Computed values

- clean ruthenium (0001) surface, HfCl4 adsorbed on a full inhibitor layer of C6H6 (bound by C6H6 → C6H6*; 2.5 per nm²), less one molecule per cell,, A = 1.57 nm² per cell: r2SCAN+rVV10 (remark: the inhibitors move aside, over an unknown barrier) nearest-neighbor distance from the molecule's Cl to surface Ru 2.51 Å, nearest-neighbor distance from the molecule's Hf to surface Ru 2.55 Å, vertical position of the precursor's Hf atom relative to the topmost non-hydrogen atom of the unperturbed layer, positive above 0.2 Å, Q_Bader(adsorbate) -0.50 e